DFT results

We ran rev-vdW-DF2 on the reaction Ni(tmeda)(C2H5)Cl* + H* → Ni(tmeda)Cl* + C2H6* on Al-terminated Ni2Al3(10-11) (tmeda: tetramethylethylenediamine) and found that its Ni-C distance in the transition state (breaking bond) is 2.95 Å, its C-H distance in the transition state (forming bond) is 1.60 Å, its magnitude of the transition state's imaginary frequency (rigid slab) is 1225 cm-1, its net Bader charge on the adsorbate in the transition state is -2.82 e and its zero-point correction to the forward barrier is -0.05 eV.

When a tungsten substitutional on hafnium neighboring an aluminum substitutional on hafnium in HfZrO4 (hafnium zirconium oxide) (Pc, #7) (atomically ordered alloy, global-minimum geometry for each charge state q) is calculated with DFT-r2SCAN (remark: the supercell may bias an open shell's anisotropy; not checked against measurements), the lowest principal value of the elastic dipole (positive if it expands the crystal) (charge -1, Fermi level at the valence band top) is -9.4 eV, the middle principal value of the elastic dipole (positive if it expands the crystal) (charge -1, Fermi level at the valence band top) is -8.6 eV and the highest principal value of the elastic dipole (positive if it expands the crystal) (charge -1, Fermi level at the valence band top) is -1.1 eV.

When a normal Ge–Ge bond carrying 2 additional H atoms close to the interface of Ge(001) with nitrided GeO2 (d_int = 1.1 Å (in Ge, from interface #2)) is calculated with DFT-HSE06 (remark: one site in one model; not checked against measurements), the binding energy (positive if bound) relative to 2 separate atoms of interstitial H 7.2 Å into the Ge (Fermi level at mid-gap of Ge) is 2.53 eV and the binding energy (positive if bound) relative to 2 separate atoms of interstitial H 7.2 Å into the Ge (Fermi level at the CBM of Ge) is 1.92 eV.

When interstitial hydrogen neighboring an yttrium substitutional on titanium in anatase (TiO2) (charge +1, spin 1/2, about Cs symmetry, nucleus: H with 1 O at 0.97 Å, part of the defect, 4.98 Å from the atom with the most spin) is calculated with DFT-HSE06 (remark: a lower, rearranged state exists), the isotropic ¹H hyperfine coupling a is -0.01 MHz, the axial ¹H hyperfine coupling b (A∥ = a + 2b) is 0.56 MHz and the net spin on the atom (in its Voronoi cell) is 0.000 electrons.

When rock salt GaN with Li on 8.33% of the cation sites and P on 8.33% of the cation sites (stress-free, one quasi-random Ga40Li4P4N48 cell) is calculated with HSE06 on r2SCAN+rVV10 geometries (remark: this method missed its lab check), the theoretical band gap (counting any defect levels) is 2.76 eV.

When a nitrogen substitutional on oxygen in monoclinic ZrO2 (at the O site with 3 Zr neighbors (average distance 2.09 Å), spin moment 1 μB in the +2 charge state and 0 μB in the +1 charge state, with the +1 charge state in a metastable structure) is calculated with DD-r2SCAN (remark: it has rearranged away from the named sites; one charge is never the lowest (negative U); the host also self-traps holes; such values missed their lab check), the emission width at 0 K (hole capture at charge +1) is 0.59 eV.

We ran r2SCAN+rVV10 on a surface Hf atom (bonded to 6 O, and to O of the adsorbate; 1.9 Å below the adsorbate-free surface's top heavy atom; one of 2 alike) beside the adsorbed product of the step Fe(CO)5 → Fe(CO)4* + CO on (-111)-oriented monoclinic HfO2 after surface hydroxylation (2.3 × 10¹⁴ terminal and 2.3 × 10¹⁴ bridging OH groups/cm²) (surface coverage 0.76 nm⁻²) (remark: the product may have lower forms) and found that its shortest bond length Hf-O is 2.01 Å, its longest bond length Hf-O is 2.24 Å and its bond length Hf-O (to the adsorbate) is 2.45 Å.

We ran RPBE on r2SCAN geometries on migration of the rhenium interstitial in WC (tungsten carbide) (P-6m2, #187) (remark: not checked against measurements) and found that its migration barrier (within the (001) plane) is 1.76 eV, its upper bound on the migration barrier (in all three dimensions) is 3.81 eV and its solution energy at the highest saddle (against bulk Re) is 12.92 eV.

We ran DFT-HSE06 on an O-vacancy–2H complex near the interface of a SiO2 overlayer on GaN(1-100) (in the amorphous SiO2, 0.7 Å away from interface 1) (remark: one site in one model; not checked against measurements) and found that its binding energy (positive if bound) relative to 2 free H atoms (charge +1 before and after) is 4.80 eV, its binding energy (positive if bound) relative to 2 free H atoms (charge 0 before and after) is 4.12 eV and its binding energy (positive if bound) relative to 2 free H atoms (Fermi level at the CBM of GaN) is 4.12 eV.

We ran DFT-HSE06 on an O atom (bonded to 3 Zr at 2.11 to 2.23 Å; 4.4 Å from the defect's centre; 3.6 Å into the amorphous ZrO2 from the other interface) at an O vacancy (charge 0; 4.1 Å into the amorphous ZrO2 from the interface) in a stack of amorphous Al2O3 capped with amorphous ZrO2 (remark: one small model of the interface; includes a wider rearrangement of the stack) and found that its intrinsic-atomic-orbital (IAO) charge of O (ground state) is -0.82 e.

When an O atom (bonded to 1 In and 2 Ga; 2.22 Å from the defect) at interstitial H (charge +1; as a hydroxyl; nearest metals Ga at 2.4 Å, Ga at 2.6 Å, In at 2.8 Å, In at 3.1 Å and Zn at 3.3 Å) in low-density amorphous structure of InGaZnO4 at 5.24 grams per cubic centimetre is calculated with DFT-r2SCAN (remark: not checked against measurements; a learned potential made the glass; includes a lasting rearrangement of the glass; without the cell's charged background, about 0.2 eV higher per unit of positive charge; with the core hole its sign may differ), the initial-state O 1s binding-energy shift (relative to its element's mean in the defect-free film) is 0.11 eV and the initial-state O 1s binding-energy shift (relative to the same atom without the defect) is 0.20 eV.

We ran RPBE//r2SCAN+rVV10 on the reaction SiH3(g) + H* → SiH4(g) (abstraction by a radical) at a surface C atom on H-terminated (111) face of diamond (0.88 nm² supercell) (remark: r2SCAN+rVV10 missed its lab check on barriers) and found that its activation barrier (from the adsorbed state) is 0.66 eV, its transition-state energy (relative to the separated reactants) is 0.73 eV, its reverse barrier (from the adsorbed products) is 0.28 eV and its overall barrier (largest rise from any state to a later one, desorption included) is 0.73 eV.

We ran HSE06 on r2SCAN geometries on an O atom (bonded to 1 In, 1 Ga and 2 Zn at 1.91 to 2.11 Å) in amorphous In-Ga-Zn-O (In:Ga:Zn = 1:4:1) (quenched structure 7, no defects) (remark: such values missed their lab check; a learned potential made the glass) and found that its quadrupole coupling C_Q of ¹⁷O is -2.04 MHz.

When a Zn atom (with a share of the trapped electrons; neighbours O at 1.93, 2.05 and 2.25 Å; nearest metal Zn at 2.44 Å; 1.53 Å from the defect) at an O vacancy (charge 0; the missing O was bonded to 1 In and 3 Zn; nearest metals Zn at 1.5 Å, Zn at 2.0 Å, Zn at 2.4 Å, In at 2.5 Å and Zn at 3.1 Å) in amorphous In-Zn oxide (In:Zn = 1:5) is calculated with LAK ΔSCF on r2SCAN geometries (remark: not checked against measurements; a learned potential made the glass), the core-level Zn 2p binding-energy shift (relative to its element's mean in the defect-free film) is -0.07 eV.

When the vapor-phase ligand metathesis of RuF5 with SiCl4 giving RuClF4 and SiCl3F is calculated with transition-state theory with Eckart tunneling on PW6B95-D3(BJ)//ωB97X-D3(BJ) (remark: not checked against measurements; overstated, as the saddle lies below the reactants), the log10 of the rate constant in cm³ molecule⁻¹ s⁻¹ (100 °C, high-pressure limit) is -10.6, the log10 of the rate constant in cm³ molecule⁻¹ s⁻¹ (200 °C, high-pressure limit) is -11.5, the log10 of the rate constant in cm³ molecule⁻¹ s⁻¹ (300 °C, high-pressure limit) is -12.1 and the log10 of the rate constant in cm³ molecule⁻¹ s⁻¹ (400 °C, high-pressure limit) is -12.5.

When the decomposition of RhCl(CO)* to RhCl* + CO* on Cl-covered Al/Rh-terminated RhAl(110) at 4.0 Cl/nm² (supercell area of 1.01 nm²) is calculated with harmonic transition-state theory on rev-vdW-DF2 (remark: this method missed its lab check on clean surfaces' barriers; the layer rearranges into a higher form than its reference, and a lower one may exist; the barrier may be too high, as the path starts above the reactants' lowest state), the log10 of the forward rate constant in s⁻¹ (200 °C) is 1.9, the log10 of the forward rate constant in s⁻¹ (300 °C) is 3.8 and the log10 of the forward rate constant in s⁻¹ (400 °C) is 5.1.

When interstitial hydrogen in amorphous indium hafnium oxide (In:Hf = 5:1) (q = +1, H attached to an O that binds In at 2.15 Å, 2.22 Å and 2.31 Å, with the second-nearest O 1.57 Å from H) is calculated with DFT-r2SCAN (remark: a learned potential made the glass; this method's wavenumbers just missed their lab check), the harmonic O-H stretch wavenumber is 2888 cm-1, the O-H bond length is 1.005 Å and the Bader charge of H is 0.63 e.

When near-interface Ti_Al in an a-Al2O3/a-InGaZnO4 stack (d = 0.5 Å from interface 2 into a-Al2O3, local coordination 4 × O) is calculated with TASK (remark: one site in one model; shallow levels aren't counted), the stable charge across the gap of amorphous InGaZnO4 is 1 e.

When an N atom (in C6H18N3Ti; bonded to 2 C and Ti) of the adsorbed product of the step O-H* + Ti(NMe2)4 → O-Ti(NMe2)3* + HNMe2 on hydroxylated bixbyite Y2O3(111), with 3.1 bridging OH per nm² (coverage 0.52 per nm²) is calculated with PBEsol ΔSCF on r2SCAN+rVV10 geometries (remark: not checked against measurements; the product may have lower forms), the core-level N 1s binding-energy shift (relative to N bonded to 2 C and Ti in gaseous Ti(NMe2)4) is -0.47 eV.

When a carbon substitutional on oxygen neighboring a carbon substitutional on oxygen in alpha-Al2O3 (R-3c, #167) (charge 0, spin 1, about C1 symmetry, nucleus: Al with 5 O at 1.86 to 2.01 Å and 1 C at 1.98 Å, 1.98 Å from the atom with the most spin, mean of 2 alike) is calculated with DFT-HSE06 (remark: the isotropic part lacks core polarization), the isotropic ²⁷Al hyperfine coupling a is 75.5 MHz and the axial ²⁷Al hyperfine coupling b (A∥ = a + 2b) is 5.95 MHz.

We ran optB88-vdW on rev-vdW-DF2 geometries on an ordered monolayer of the amine C4H11N (R-NH2 → RNH2*, R = butyl) on clean rutile SnO2 (110) surface (areal density 4.66 nm⁻², 2-molecule supercell) (remark: not checked against measurements; sensitive to the slab's thickness; not every molecule is bonded to the surface) and found that its reaction energy per molecule (from the uncoated surface and the gas, negative if favourable) is -1.73 eV.

We ran r2SCAN+rVV10 on a gain peak (mostly the scissor of NH2 bonded to Si) in the infrared difference spectrum (after less before, reacting groups only, field normal to the surface, 20 cm-1 line width) of the step N-H* + SiMe3(NMe2) → N-SiMe3* + HNMe2 on (10-10) surface of β-Si3N4 bearing 4.5 NH2 and 4.5 NH per square nanometer (1.3 nm² surface cell) (remark: not checked against measurements; the product may have lower forms) and found that its infrared intensity gained (per cell, as that of one line of the same height) is 1.7 km/mol.

We ran PBE0-D3(BJ)//ωB97X-D3(BJ) on the gas-phase abstraction RhCl(CO)2 + GeH3 → Rh(CO)2 + GeH3Cl (remark: the same calculation in ωB97M-V missed its lab check on activation energies; the saddle lies below the separated products) and found that its activation enthalpy at 298 K (from separated reactants, doublet path) is -89.0 kJ/mol.

When the reaction Ge-O-H* + Ti(OMe)4 → Ge-O-Ti(OMe)3* + MeOH (next cycle's ligand exchange; following O-H* + GeCl4 → O-GeCl3* + HCl and then O-GeCl3* + H2O → O-GeCl2(OH)* + HCl and then O-GeCl2(OH)* + H2O → O-GeCl(OH)2* + HCl and then O-GeCl(OH)2* + H2O → O-Ge(OH)3* + HCl; the grafted Ge is bonded to one O of the surface) on SiO2(101) (α-cristobalite, 4.9 single silanols/nm²) (cell area 1.63 nm²) is calculated with r2SCAN+rVV10, the length of the new Ti-O bond in the product is 1.83 Å.